DFT results

[MACE-MPA-0 (machine-learned potential)] NiAsP in Pca2_1, #29: wavenumber of the lowest-lying optical phonon at the Brillouin zone centre (negative if imaginary) = 114.3 cm-1